Simulation summary

Compound	Symmetry	Case	Method	Remark	Isotropic part of the ¹⁷O hyperfine tensor [MHz]	Anisotropic ¹⁷O hyperfine coupling constant b (A∥ = a + 2b) [MHz]	¹⁷O nuclear quadrupole coupling e²Qq/h [MHz]	Electric field gradient asymmetry parameter	net spin within the atom's Voronoi cell [electrons]	PAW-sphere s spin population of the atom [electrons]
α-aluminum(III) oxide	-	C$_\text{O}$-Zn$_\text{Al}$ pair, charge +2, spin 1/2, about C1 symmetry, nucleus: O with 4 Al at 1.84 to 1.97 Å, 2.62 Å from the atom with the most spin	HSE06	-	-10.9	-4.79	2.22	0.71	0.027	0.001
orthorhombic HfO$_2$ (hafnium(IV) oxide)	Pca2$_1$	Al$_\text{Hf}$-H$_\text{i}$ pair, charge +1, spin 1/2, about C1 symmetry, nucleus: O with 2 Hf at 2.04 to 2.13 Å and 1 O at 2.29 Å, with the most spin	HSE06	a lower, rearranged state exists; the electron may be partly the host's own	-44.3	-99.3	-10.7	0.27	0.629	0.010